First-principles data

compound & space group & system & method & result \\
\hline
CrZr₂HfC₄ & P1̄ & C2/m atomic arrangement & HSE03 & theoretical VBM–CBM gap 0.0 eV \\
C₂₈H₂₂O₂S₄ & P2₁/c & pressure: 2 GPa & LDA & orientationally averaged effective hole mass (harmonic average) 1.320 mₑ \\
PtAg3 & I4/mmm & - & BLYP & formation energy per atom 0.0 eV per atom \\
Ni₃PtCo₄ & C2/m & - & mBEEF & total magnetic moment per atom 1.2 μB per atom \\
Sc₂CsRbS₄ & P6̄m2 & - & PET-MAD-S 1.6+D3(BJ) (machine-learned potential) & bulk modulus B_0 52 GPa \\
Ge7C & P-43m & -1.6% biaxial strain in the (111) plane & TPSS & DOS near E_F (about ±0.2 eV) 0.079 states/eV per atom \\
Pt₅Ni₂RuTi₂ & P4/mmm & - & PET-OMat-S (machine-learned potential) & C44 108.7 GPa; Poisson's ratio (Voigt–Reuss–Hill average) 0.315; longitudinal wave velocity of the polycrystalline aggregate 4.686 km/s; transverse elastic wave velocity in the polycrystal 2.437 km/s; elastic-constant Debye temperature T_D 333.6 K \\
CuAg₈ & C2/m & +3% biaxial strain parallel to (100) & GGA-PBEsol & average volume per atom 17 Å³/atom \\